Simulation summary

crystal	space group	functional	formation energy [eV per atom]
RhPt	Pm-3m	MACE-MPA-0 (machine-learned potential)	0.18